* ordered GaSe0.5S0.5 [No. 8], neutral Ga vacancy (V_Ga) (site 6 of 6), vs. pure elements, 36 atoms/cell: optB88-vdW (remark: doubtful: it includes the strain energy of another functional's geometry) formation energy 2.46 eV
* ZrPd14Sn [No. 123], neutral Pd vacancy (V_Pd) (site 4 of 5), vs. pure elements, 32 atoms/cell: PBEsol formation energy 1.23 eV
* MgScAlO4 [No. 74], neutral Sc vacancy (V_Sc), vs. pure elements, 28 atoms/cell: SevenNet-l3i5 (machine-learned potential) formation energy 12.09 eV
* CaF2 [No. 189], neutral Ca vacancy (V_Ca) (site 2 of 2), 27-atom supercell, F-rich conditions: r²SCAN (remark: doubtful: the cells may differ in a second way, such as a distortion that only some of them made, so their differences needn't come from the stated change) formation energy 1.09 eV
* Sc6ReO12 [No. 148], neutral Sc vacancy (V_Sc), vs. pure elements, 38 atoms/cell: SevenNet-0 (machine-learned potential) formation energy 9.52 eV
* Rh5In7 [No. 107], neutral Rh vacancy (V_Rh) (10-fold site), 36-atom supercell, Rh-rich conditions: PET-OMAD-S (machine-learned potential) formation energy 1.15 eV
* In3Ga4PAs6 [No. 160], neutral As vacancy (V_As) (site 6 of 6), vs. pure elements, 42 atoms/cell: PET-OMat-S (machine-learned potential) formation energy 1.77 eV
* MgRuCoGe [No. 216], neutral Ge-on-Ru antisite defect (Ge_Ru), vs. pure elements, 32 atoms/cell: PBEsol formation energy 1.17 eV